DFT results

ferroelectric orthorhombic hafnium(IV) oxide, missing oxygen atom neighboring a magnesium atom occupying a hafnium lattice site (v_O–Mg_Hf), charge +1, spin 1/2, on the O site with 3 Hf at a mean 2.10 Å, about C1 symmetry, nucleus: Hf with 7 O at 2.09 to 2.21 Å, 2.14 Å from the atom with the most spin by PBEsol on HSE06 geometries (remark: this charge is never the stable one; the electron may be partly the host's own; the isotropic part lacks core polarization) => isotropic hyperfine coupling constant of ¹⁷⁷Hf -16.1 MHz, ¹⁷⁷Hf anisotropic hyperfine parameter b (A∥ = a + 2b) -0.58 MHz
HfZrO4 in Pc, Al on Zr's site next to N on O's site, polar orthorhombic phase, Hf and Zr in alternate (001) planes, charge +1, spin 1/2, on the O site with 1 Hf and 2 Zr at a mean 2.11 Å, about C1 symmetry, nucleus: Hf with 7 O at 2.05 to 2.27 Å, 3.06 Å from the atom with the most spin by PBEsol on HSE06 geometries (remark: the isotropic part lacks core polarization) => isotropic hyperfine coupling constant of ¹⁷⁷Hf 33.4 MHz, ¹⁷⁷Hf anisotropic hyperfine parameter b (A∥ = a + 2b) 2.89 MHz